Calculated properties

Crystal & Functional & Remark & Mass per unit volume [g/cm^3] & Young modulus [GPa] & Average atomic coordination & Bond length (mean) [Å] & ΔE$_{f}$ [eV per atom] \\
\hline
amorphous Ge38As29Se33 (at.%) & r2SCAN+rVV10 & a learned potential made the glass & 4.748 & 33.6 & 3.07 & 2.457 & -0.0380 \\